First-principles data

r²SCAN+rVV10 gives the band of the rock of CH3 bonded to C (mixed with the N-C stretch of CH2 bonded to C and N; the 3rd highest in wavenumber of 4 such; 2 modes per cell) at the reacting site after the step O-H* + Hf(NEtMe)4 → O-Hf(NEtMe)3* + HNEtMe on amorphous SiO2 surface carrying 4.1 × 10¹⁴ OH/cm² (simulation cell of 1.5 nm²) (remark: one small patch, and a learned potential made the glass; the product may have lower forms) a portion of the band attributable to the stated motion of 28 %.

DD-PBE0 on HSE06 geometries predicts that iron replacing gallium in InGaZnO4 [P2/m, No. 10] (Ga and Zn ordered in rows, charge +1, spin 2, about Cs symmetry, nucleus: O with 1 Fe at 1.83 Å and 2 Zn at 2.00 Å, 1.83 Å from the atom with the most spin) has a ¹⁷O Fermi contact term of -12.7 MHz, an anisotropic ¹⁷O hyperfine coupling constant b (A∥ = a + 2b) of 1.08 MHz and a Voronoi spin population of the atom of 0.157 electrons.

HSE06 on r²SCAN+rVV10 geometries predicts that Ge-substituted Pca2₁ Hf0.5Zr0.5O2, 6.25% of cation sites ((001) film, ε_xx = ε_yy = -2%, single SQS cell (Hf15Zr15Ge2O64), lowest unconstrained switching pathway found, 32 f.u. switched) has a calculated E_gap (at the transition state) of 5.6 eV.

DD-PBE0 on HSE06 geometries gives C on O's site next to N on O's site in monoclinic HfO2 [P21/c] (charge +2, spin 1/2, on the O site with 3 Hf at a mean 2.08 Å and the O site with 3 Hf at a mean 2.08 Å, about C1 symmetry, nucleus: O with 4 Hf at 2.12 to 2.25 Å, 2.59 Å from the atom with the most spin) a ¹⁷O Fermi contact term of -12.8 MHz, an anisotropic ¹⁷O hyperfine coupling constant b (A∥ = a + 2b) of -2.84 MHz, a ¹⁷O C_Q of -0.93 MHz and a Voronoi spin population of the atom of 0.022 electrons.

LAK on r²SCAN geometries predicts that Be-doped GaAs (F-43m, 8.1×10²⁰ cm⁻³, 3.7% of Ga sites substituted) (periodic dopants in the neutral charge state, lattice vectors of the r2SCAN-relaxed undoped host, spin-orbit effects omitted) (remark: the same calculation in HSE06 missed its lab check) has a calculated doped-minus-undoped band gap difference using the host-like band edges of 0.011 eV.

r²SCAN+rVV10 predicts that the reaction Si-O + HBr → Si-Br + H-O of one molecule with one Si-O bond in amorphous Si2N2O (at one 1.64 Å bond picked as typical, with the attacked Si bonded to 1 O and 3 N, and the leaving O to 2 Si at an angle of 126° to the bond, with the molecule beside it, before it reacts) (remark: a learned potential made the glass) has a Si–O distance for the scissile bond (attacked to departing atom) of 1.63 Å, a Si–Br_mol distance at the attacked Si of 3.95 Å, a d(Br_molecule–H_transferred) of 1.43 Å and a d(O_leaving–H_transferred) of 3.99 Å.

LAK ΔSCF on r²SCAN geometries predicts that an In atom (with a share of the trapped electrons; neighbours O at 2.12, 2.13, 2.16 and 2.26 Å; nearest metal Zn at 3.07 Å; 1.88 Å from the defect) at an O vacancy (charge 0; the missing O was bonded to 3 In; nearest metals In at 1.8 Å, In at 1.9 Å, In at 2.5 Å, In at 3.2 Å and Zn at 3.5 Å) in amorphous In-Ga-Zn oxide (In:Ga:Zn = 2:1:2) (remark: not checked against measurements; a learned potential made the glass) has an In 3d XPS binding energy shift vs. the mean over In atoms in the defect-free film of -0.06 eV.

r2SCAN predicts that an O atom (bonded to 1 In and 2 Ga; 2.95 Å from the defect) at interstitial H (charge +1; as a hydroxyl; nearest metals Zn at 2.6 Å, In at 2.6 Å, In at 2.8 Å, Zn at 2.8 Å and Ga at 3.0 Å) in amorphous In-Ga-Zn oxide (In:Ga:Zn = 1:1:2) (remark: not checked against measurements; a learned potential made the glass; without the cell's charged background, about 0.2 eV higher per unit of positive charge; with the core hole its sign may differ) has an initial-state contribution to the O 1s binding energy shift from the average over O atoms in the defect-free film of -0.02 eV and an initial-state O 1s core-level binding energy shift relative to the same atom in the defect-free structure of -0.20 eV.

HSE06 predicts that the hydrogen interstitial in zinc-blende BAs (in the lowest-lying minimum on its diffusion path) (remark: not checked against measurements) has a minimum principal component of the elastic dipole tensor, charge state +1, Fermi level at the valence band maximum (positive for expansion) of 4.3 eV, a second-largest principal value of the elastic dipole tensor P_ij at q = +1 with the Fermi level at the valence band edge (positive sign for expansion) of 4.3 eV and a most positive principal value of the elastic dipole tensor for charge state +1, Fermi level pinned at the VBM (positive for an expansive defect) of 12.2 eV.

rev-vdW-DF2 gives substitutional S at the Si site 0.3 Å below the Ni/Si-terminated NiSi(111) surface (b < a < c setting) (remark: this method missed its lab check on pure metals) a substitution energy of S for Si (S referenced to gas-phase H2S minus H2, Si to solid Si) of -0.54 eV and a segregation energy E_seg with respect to the same type of site at a depth of 4.9 Å (negative if this site is favoured) of -1.36 eV.

r²SCAN + Landauer transport predicts that the face-centred cubic Al(111) / O / face-centred cubic Al(111) stack with O at 8 × 10¹⁴ cm⁻² (lower layer first, close-packed directions parallel, aligned electrodes) (remark: this method missed its lab check on sharp joins of pure metals; an idealized interface) has an area-specific resistance of 0.844 fΩ m², a R̄ of 54.2 % and a specific Landauer conductance (per unit area) of 0.6417 ×10¹⁵ S/m².

LAK on r²SCAN geometries predicts that an In atom (neighbours O at 2.06, 2.14, 2.24, 2.27, 2.34 and 2.46 Å; nearest metal Ga at 2.97 Å; 6.35 Å from the defect) at an O vacancy holding one H (charge 0; as H on metal; the missing O was bonded to 2 Ga and 1 Zn; nearest metals Ga at 1.7 Å, Zn at 2.0 Å, Ga at 2.8 Å, Ga at 3.3 Å and Ga at 3.3 Å) in amorphous In-Ga-Zn oxide (In:Ga:Zn = 1:3:2) (remark: not checked against measurements; a learned potential made the glass; it may ionize in a larger cell; the isotropic part lacks core polarization; this form is never the stable one in HSE06) has a ¹¹⁵In hyperfine tensor average (A_xx + A_yy + A_zz)/3 of 52.6 MHz, a principal value of A(¹¹⁵In) with the smallest magnitude of 51.9 MHz, an A_mid(¹¹⁵In) (hyperfine principal value of intermediate magnitude) of 51.9 MHz and a principal ¹¹⁵In hyperfine coupling constant of greatest magnitude of 54.0 MHz.

optB88-vdW//rev-vdW-DF2 predicts that the CH3C(C)CH2* + O* → CH3C(C)CH* + OH* step on the (110) surface of Mo (remark: not checked against measurements) has a ΔE_r (each adsorbed species calculated separately) of 0.66 eV.

r²SCAN+rVV10//rev-vdW-DF2 gives *SiHI → *SiH + *I on the Co/Si-terminated CoSi(100) facet (remark: the same calculation in rev-vdW-DF2 missed its lab check; a bond is so stretched that an adsorbate may be little more than its pieces; the slab's lower magnetic state isn't used; the top lies below the separated reactants or products) an activation energy (E_a) relative to the adsorbed reactant state of 0.20 eV.

DD-PBE0 on HSE06 geometries gives a nitrogen self-interstitial in β-Si3N4 (charge 0, spin 1/2, about Cs symmetry, nucleus: N with 3 Si at 1.71 to 1.74 Å, 3.7 Å from the atom with the most spin, mean of 2 alike) a ¹⁴N Fermi contact hyperfine constant of 5.21 MHz, a dipolar hyperfine coupling T of ¹⁴N (A∥ = A_iso + 2T) of 1.24 MHz, an e²Qq/h (¹⁴N) of -2.32 MHz and a Voronoi spin population of the atom of 0.021 electrons.

ωB97M-V//ωB97X-D3(BJ) predicts that the MoCl⁺ + I + 2e⁻ channel in electron ionization of gaseous MoClI (remark: not checked against measurements; includes a large, rough spin-orbit shift) has a thermochemical onset at 0 K of 10.56 eV.